| crystal | symmetry | case | functional | remark | result |
|---|---|---|---|---|---|
| bcc Ta | - | - | PBE | - | density of states within about 0.2 eV of the Fermi level 1.304 states/eV per atom; mean Fermi velocity 6.115 10⁵ m/s |
| rhombohedral NiAgAl₂ intermetallic | R3̄m | (112̄0) slab, 4.2 Å thick layer | PBE | - | density of states within about 0.2 eV of the Fermi level 0.709 states/eV per atom |
| cubic aluminum gallium antimonide Al₃GaSb₄ | P4̄3m | - | PBE | - | volume 30 Å³ per atom |
| ZrPtSi2 | Pmc21 | (010) surface, 20.8 Å film | PBEsol | - | mean distance to the nearest neighbour 2.543 Å; distance between the film's outermost nuclei 19.79 Å; shortest distance between two atoms 2.455 Å |
| monoclinic chromium manganese boride CrMnB₈(100) | C2/m | 8.1 Å thick layer | MACE-MPA-0 (machine-learned potential) | - | surface energy 3.6 J/m² |
| cubic NbCoPb intermetallic | F4̄3m | - | MACE-MPA-0 (machine-learned potential) | - | lowest optical phonon at the zone centre (negative if imaginary) 176.4 cm⁻¹ |
| WSeTe | - | 2D sheet | PBE | doubtful | electron affinity 3.9 eV |
| Ni3S2 | R32 | (0001) surface, 7.0 Å film | PBEsol | - | work function 5.3 eV |
| tetragonal potassium niobium oxide KNbO₃ | P4mm | neutral missing K atom, calculated in a cell of 30 atoms | PBEsol | - | calculated widest gap near the Fermi level 1.662 eV; calculated gap between filled and empty levels 0.000 eV |
| Tl3AsSe2S | Cm | - | PBE | - | calculated band gap 0.9 eV |
| Hf2Au | - | (001) film, about 12 Å thick, with Mn for the outermost Hf | PBEsol | - | work function 3.7 eV |
| bct Sn | I4/mmm | substitutional In, on 1 of 32 sublattice sites | PBEsol | - | lattice constant a 3.986 Å; lattice constant c 3.316 Å; mean distance from the doped site to its 14 nearest neighbours 3.486 Å; change in volume per atom 0.111 % |